Formula & Space group & Case & Method & Result \\
\hline
triclinic ordered CdS$_{0.1}$Se$_{0.5}$Te$_{0.4}$ & P1 & - & GGA-PBEsol & computed energy gap between occupied and unoccupied states 0.072 eV \\
orthorhombic Na$_{3}$AlAs$_{2}$ & Ibam & tin atom occupying an arsenic lattice site (SnAs), 1 in 16 & DD-r2SCANH & computed energy gap between occupied and unoccupied states 1.104 eV; total magnetization of the cell 1 Bohr magnetons; maximum local spin moment 0.289 Bohr magnetons \\